tetragonal Fr3KPo2 (space group P-4m2) / r²SCAN+rVV10 / formation energy relative to the convex hull: 68 meV atom⁻¹ / ρ_calc: 5.13 g/cc / SOC-corrected formation energy: -0.966 eV/atom
monoclinic Li2PuSe3 (space group C2/m) / DFT-r2SCAN / formation energy relative to the convex hull: 18 meV atom⁻¹ / E_coh: 3.86 eV/atom / ρ_calc: 6.02 g/cc / SOC-corrected formation energy: -1.540 eV/atom